Simulation summary

[DFT (LDA)] ZrO2:Gd,Ce (P21/c monoclinic), Gd on 6.25% and Ce on 3.12% of cation sites, compensating vacancies on 1.56% of O sites, unstressed, disorder represented by a single Zr29Gd2CeO63 quasirandom cell (remark: not checked against measurements): shortest lattice parameter of the pseudocubic cell = 5.116 Å, intermediate pseudocubic lattice constant = 5.202 Å, maximum pseudocubic lattice parameter = 5.257 Å
[ωB97X-D3(BJ)] gas-phase protolysis Ni(CH2CHCH2)Cp + HI → Ni(CH2CHCH2)I + CpH: d(Ni-C) for the reacting bond of reactant 1 = 2.08 Å, Mayer bond order of the first reactant's reacting nickel–carbon bond = 1.74, net charge on the Ni atom in reactant 1 by Hirshfeld partitioning = 0.10 e, reacting H-I bond distance in reactant 2 = 1.61 Å, Mayer bond order of the reacting H-I bond in the second reactant = 0.99
[r2SCAN+rVV10] Gd–Si co-doped polar o-phase Hf0.5Zr0.5O2 (Pca2_1) with Gd on 12.5% and Si on 6.25% of cation sites, compensated by vacancies on 3.12% of O sites, no applied stress, one quasirandom Hf13Zr13Gd4Si2O62 supercell, lowest-energy route found for polarity inversion of 32 f.u., path unconstrained (remark: not checked against measurements; a more distorted form of the stress-free polar phase is lower): ferroelectric switching barrier = 84.5 meV per formula unit
[scalar-relativistic MP2] an isolated pair of neutral Sr and Nb atoms, lowest electronic state found, relative to the separate atoms (remark: not checked against measurements): V(r = 0.3 Å) = 9655.3 eV, V(r = 0.45 Å) = 3297.3 eV, V(r = 0.5 Å) = 2351.7 eV, V(r = 0.6 Å) = 1286.9 eV, V(r = 0.7 Å) = 771.6 eV, V(r = 0.8 Å) = 487.2 eV
[transition-state theory on r2SCAN+rVV10] bare Co(0001), reaction [C5H14NSi]* + MoO2Cl2 → Cl* + [C5H14NSi]MoO2Cl* at a full inhibitor layer of (dimethylamino)trimethylsilane (bound by SiMe3(NMe2) → SiC5H14N* + ½ H2; 2.0 per nm²), less one molecule per cell,, 1.47 nm² cell, gas at 10 Pa (remark: not checked against measurements; other bonds change too; the product can fall back, so it assumes a further step that takes 1 s; with estimated vibrations): log10(net TOF / s⁻¹) at 250 °C, without competing reactions = -0.4, log10(net TOF / s⁻¹) at 400 °C, without competing reactions = -0.3, log10(net TOF / s⁻¹) at 550 °C, without competing reactions = -0.3
[DFT-r2SCAN] β-Si3N4 (P63/m), Mg on Si's site, charge 0, Cs symmetry, local vibrational mode: the highest of 6, mostly of atoms other than the defect's Mg (remark: a nearby empty level may soften the modes too much; may lie within the host's longitudinal optical band): harmonic vibrational frequency = 1170 cm-1
[r2SCAN+rVV10] hydroxylated (-111) surface of monoclinic HfO2, bearing 2.3 terminal and 2.3 bridging OH groups per square nanometre, reaction O-H* + HfCl4 → O-HfCl3* + HCl (first ligand exchange), 1.31 nm² slab cell (remark: this method missed its lab check on barriers; a lower path may exist): relative energy of the transition state (zero = separated reactants) = -1.92 eV, reverse activation energy from an intermediate = 1.21 eV
[r2SCAN+rVV10] amorphous SiO2 with 4.1 OH per nm², reaction Mo(cht)(CO)3 → Mo(cht)(CO)2* + CO (Mo(cht)(CO)3 = tricarbonyl(cycloheptatriene)molybdenum) at a full inhibitor layer of (dimethylamino)trimethylsilane (bound by SiMe3(NMe2) + H* → SiC3H9* + C2H7N; 2.8 per nm²), 1.45 nm² cell (remark: not checked against measurements; one patch of a glass that a learned potential made; the slab has a lower form): reaction energy from the separated reactants to the separated products = 1.59 eV
[ωB97M-V//ωB97X-D3(BJ)] reaction AlCl3(AsH3)(g) + e⁻ → AlCl2(AsH3)⁻(g, weakly bound fragment complex) + Cl(g) (remark: not checked against measurements): thermodynamic energy threshold E_thr at 0 K = 3.04 eV
[rev-vdW-DF2] the reaction CH3C(CH)CH3* → CH3C(CH)CH2* + H* on Si-terminated hexagonal MoSi2(10-11) (remark: the barrier may be too low, as DFT didn't follow the whole path): C–H distance in the transition state, breaking bond = 1.73 Å, ν‡ (magnitude of the imaginary frequency, fixed slab) = 513 cm-1, net atomic Bader charges summed over the adsorbate in the transition state = -1.26 e, ZPE correction to the forward barrier = -0.19 eV
[transition-state theory on HSE06-D3(BJ)//r2SCAN+rVV10] a-TiO2 (4.1 OH/nm²), reaction O-[C3H9Si]* + Ru(EtCp)2 → O-Ru(EtCp)* + [C3H9Si]EtCp (Ru(EtCp)2 = bis(ethylcyclopentadienyl)ruthenium) at a full inhibitor layer of (dimethylamino)trimethylsilane (bound by SiMe3(NMe2) + H* → SiC3H9* + C2H7N; 3.4 per nm²), less one molecule per cell,, lateral cell area 1.46 nm², under 10 Pa of gas (remark: not checked against measurements; one patch of a glass that a learned potential made; with estimated vibrations): log10(net TOF / s⁻¹) at 150 °C, without competing reactions = -42.3, log10(net TOF / s⁻¹) at 250 °C, without competing reactions = -34.6, log10(net TOF / s⁻¹) at 350 °C, without competing reactions = -29.3
[DFT-r2SCAN] an extra Al atom in amorphous Ni55W45, relaxed from the largest voids, mean over sites (remark: not checked against measurements; a learned potential made the glass; other atoms move most in some hops): formation energy of the saddle-point configuration of the lowest-barrier hop, with μ_Al = E(bulk Al) = 1.65 eV